formula, space group, system, theory, remark, result, lab value
"C: diamond with 1 C and 3 H added, in charge state +1, structure 697ca6", -, -, DFT-r2SCAN, -, energy from the start -2.89 eV, -
NiCaTeO6, "P312, no. 149", -, r2SCAN+U, -, density 4.89 g/cm³; energy above competing phases 8 meV/atom, -
Cu9K2S6, "Cm, no. 8", -, DFT-r2SCAN, -, volume 17.5 Å³/atom, -
PtBa2, "R-3m, no. 166", (0001) surface plane, DFT-r2SCAN, -, surface energy 0.21 J/m2, -
IrPTe, "Pbca, no. 61", -, DD-RSH-CAM with spin-orbit coupling, -, calculated band gap 1.56 eV, -
PbOF, "P-4m2, no. 115", -, DFT-r2SCAN, -, volume 15.0 Å³/atom, -
BaAg, Pnma, -, DFT-r2SCAN, -, density 5.63 g/cm³; energy above competing phases -29 meV/atom; cohesive energy 2.72 eV/atom; states at Fermi level 0.66 per eV per atom, "density 5.68 g/cm³ (FeB type, X-ray diffraction)"
"MoS2, doped with 10^19 cm⁻³ Nb, grown at 700 °C with anion share 0", -, -, VASP (PBEsol with hybrid band edges), an upper limit, log10 of the compensating charge per cm³ 12, -